First-principles data

Compound & Space group & Case & Functional & Computed direct gap E_g^dir [eV] & experiment \\
\hline
MnPS3 & C2/m & geometry: r2SCAN-rVV10 & B3LYP & 3.26 & band gap 3.0 eV (monoclinic) \\